Calculated properties

Task: estimate the DFT (PBE) result for NbHfC2 [R-3m].
Answer: average DOS within approximately ±0.4 eV of the Fermi level 0.312 states/eV per atom and total energy with respect to the P4/mmm-ordered phase -17.60 meV/atom

In experiments on unstrained NiO (Fm-3m), the ordered moment is 1.77 μB (for Ni).
Q: What does rVV10 give for NiO [Cmce] (on the lattice of SnO)?
A: The average DOS within approximately ±0.4 eV of the Fermi level is 0.634 states/eV per atom, the near-EF spin polarization is -65.35 % and the largest single-site spin moment (m_max) is 1.423 μB.

Task: estimate the DFT (PBEsol) result for beta-copper(II) pyrophosphate (remark: not the ground state).
Answer: average DOS within approximately ±0.4 eV of the Fermi level 0.180 states/eV per atom, near-EF spin polarization -17.97 % and largest single-site spin moment (m_max) 0.599 μB

Task: estimate the DFT (PBE) result for MnFe6Co [P4/mmm] (P4/mmm order with 0% unlike pairs).
Answer: average DOS within approximately ±0.4 eV of the Fermi level 0.937 states/eV per atom, near-EF spin polarization 23.84 % and largest single-site spin moment (m_max) 2.340 μB

Q: What does DFT (PBE) give for Sn4Ge9C3 [P3m1]?
A: The average DOS within approximately ±0.4 eV of the Fermi level is 0.163 states/eV per atom.

Task: estimate the TPSS result for ReSeO6 [P6/mmm] (remark: doubtful).
Answer: average DOS within approximately ±0.4 eV of the Fermi level 0.196 states/eV per atom

Q: What does optB88-vdW give for VMo2WSe8 [Pm]?
A: The average DOS within approximately ±0.4 eV of the Fermi level is 0.391 states/eV per atom.

Q: What does DFT (PBE) give for ordered Ta0.5Nb0.5WSe4 [P-6m2] (-1.5% uniaxial strain along [11-20], other dimensions held)?
A: The average DOS within approximately ±0.4 eV of the Fermi level is 0.368 states/eV per atom.

Task: estimate the optB88-vdW result for GeGa4Te7 [P-3m1].
Answer: average DOS within approximately ±0.4 eV of the Fermi level 0.455 states/eV per atom

Q: What does DFT (PBE) give for Co3Te4 [Fd-3m] (+3% biaxial strain in the (001) plane)?
A: The average DOS within approximately ±0.4 eV of the Fermi level is 0.705 states/eV per atom, the largest single-site spin moment (m_max) is 0.000 μB, the average in-plane stress (tensile positive) is 3.502 GPa and the near-EF spin polarization is -7.50 %.

Task: estimate the r2SCAN meta-GGA result for W3TiS6Se2 [P3m1].
Answer: average DOS within approximately ±0.4 eV of the Fermi level 0.156 states/eV per atom

Q: What does r2SCAN meta-GGA give for PdSi4 [Ccce]?
A: The average DOS within approximately ±0.4 eV of the Fermi level is 0.223 states/eV per atom and the maximum zone-centre vibrational frequency of the computational cell is 392.8 cm^-1.

Task: estimate the DFT (PBEsol) result for Co8MoNb3 [P-4m2] (at 12 GPa) (remark: doubtful: a missing or small moment may come from starting with too little spin, or none).
Answer: average DOS within approximately ±0.4 eV of the Fermi level 1.549 states/eV per atom

Q: What does vdW-DF-C09 give for Ni4PtCo4Fe3 [Pmm2]?
A: The average DOS within approximately ±0.4 eV of the Fermi level is 0.914 states/eV per atom, the near-EF spin polarization is -38.45 % and the largest single-site spin moment (m_max) is 2.707 μB.

Q: What does DFT (PBEsol) give for GeZnO2 [P3m1] (at 10 GPa) (remark: doubtful)?
A: The average DOS within approximately ±0.4 eV of the Fermi level is 0.181 states/eV per atom.

Q: What does DFT (PBE) give for Sr3Nb2S7 [C2/m] (at 1 GPa)?
A: The average DOS within approximately ±0.4 eV of the Fermi level is 0.267 states/eV per atom.

Q: What does r2SCAN meta-GGA give for ordered HfW0.5Mo1.5N3 [P3m1]?
A: The average DOS within approximately ±0.4 eV of the Fermi level is 0.345 states/eV per atom.

Q: What does DFT (PBEsol) give for Al2Nb3Hf3C4 [P3m1] (at 2 GPa)?
A: The average DOS within approximately ±0.4 eV of the Fermi level is 0.320 states/eV per atom.

Task: estimate the DFT (PBE) result for Mo2WTaSi8 [I-4m2] (+3% biaxial strain in the (001) plane) (remark: doubtful: the average over energy may be far from the value at the Fermi level itself, and can even change the other way).
Answer: average DOS within approximately ±0.4 eV of the Fermi level 0.258 states/eV per atom

Q: What does WC give for Sn2Cu7Ag2Sb [P3m1]?
A: The average DOS within approximately ±0.4 eV of the Fermi level is 0.222 states/eV per atom.

Q: What does DFT (PBEsol) give for MoPd6Si6 [P6/mmm]?
A: The average DOS within approximately ±0.4 eV of the Fermi level is 0.408 states/eV per atom.

Task: estimate the MS2 result for VW2Ti3N6 [Amm2] (at 6 GPa).
Answer: average DOS within approximately ±0.4 eV of the Fermi level 0.367 states/eV per atom

Task: estimate the PW91 result for Sn2NiFe [P6/mmm] (at 3 GPa).
Answer: average DOS within approximately ±0.4 eV of the Fermi level 0.672 states/eV per atom, near-EF spin polarization -14.79 % and largest single-site spin moment (m_max) 1.936 μB

Q: What does DFT (PBEsol) give for Cu5In3O4 [Cm] (-2% biaxial strain in the (010) plane) (remark: doubtful: the average over energy may be far from the value at the Fermi level itself, and can even change the other way)?
A: The average DOS within approximately ±0.4 eV of the Fermi level is 0.197 states/eV per atom.

Q: What does DFT (PBEsol) give for CrNbTiN3 [P-3m1] (P-3m1 order with 0% unlike pairs)?
A: The average DOS within approximately ±0.4 eV of the Fermi level is 0.475 states/eV per atom, the near-EF spin polarization is 17.81 %, the largest single-site spin moment (m_max) is 2.260 μB and the total energy with respect to the P3m1-ordered phase is 13.02 meV/atom.

Q: What does vdW-DF-cx give for MoTi3S8 [P-6m2] (on the lattice of W3MoS8)?
A: The average DOS within approximately ±0.4 eV of the Fermi level is 0.274 states/eV per atom.

Q: What does DFT (PBE) give for a free-standing 2D crystal of niobium disulfide (NbS2) (on the lattice of MoS2)?
A: The average DOS within approximately ±0.4 eV of the Fermi level is 0.491 states/eV per atom and the maximum zone-centre vibrational frequency of the computational cell is 415.1 cm^-1.

Task: estimate the DFT (PBEsol) result for CeC3O6H3 [R3m] (+1% biaxial strain in the (0001) plane) (remark: doubtful).
Answer: average DOS within approximately ±0.4 eV of the Fermi level 0.504 states/eV per atom

Task: estimate the vdW-DF-cx result for Zn4MgHf [Pmma] (+1.5% biaxial strain in the (001) plane).
Answer: average DOS within approximately ±0.4 eV of the Fermi level 0.492 states/eV per atom

Q: What does DFT (PBE) give for WMo2N3 [P63/mmc]?
A: The average DOS within approximately ±0.4 eV of the Fermi level is 0.459 states/eV per atom.

Q: What does DFT-LDA give for ε-Sn2Au?
A: The average DOS within approximately ±0.4 eV of the Fermi level is 0.396 states/eV per atom.

Experimentally, Mn0.50Zn0.50 (alloy, β1, CsCl type, Pm-3m) has an ordered moment of 3.4 μB (for Mn, canted, total Mn moment, neutron diffraction).
Task: estimate the DFT (PBEsol) result for B2 MnZn [Pm-3m].
Answer: average DOS within approximately ±0.4 eV of the Fermi level 0.647 states/eV per atom and largest single-site spin moment (m_max) 3.071 μB